DFT results

formula & space group & case & method & remark & result \\
\hline
ScIrS3 & Pnma & - & DFT (r2SCAN) & - & magnetic moment 0.00 μB/atom \\
scandium arsenide (ScAs) & P6$_3$/mmc & (0001) surface & DFT (r2SCAN) & - & ionization potential 4.65 eV \\
FeGa3N4 & Pmm2 & carriers: holes & hybrid DFT (HSE06) & without spin-orbit coupling & hole mass in HSE06, in the lightest direction 1.77 mₑ; hole mass in HSE06, in the heaviest direction 3.17 mₑ; assured density-of-states mass of the holes in HSE06 3.06 mₑ; complexity factor of the holes in HSE06 6.5; assured complexity factor of the holes in HSE06 1.6; least vertical distance from the holes' band to the next, near its edge, in HSE06 0.00 eV \\
YBO$_3$ & R-3c & - & hybrid DFT (HSE06) & - & calculated least direct gap 7.05 eV \\